First-principles data

Compound, Space group, Method, Result
GaPdRhTi, I-4m2, PET-OMAD-S (machine-learned potential), bulk modulus 180 GPa
Ca2O5Sc2, C2/m, r2SCAN meta-GGA, mean electron effective mass 0.87 m_e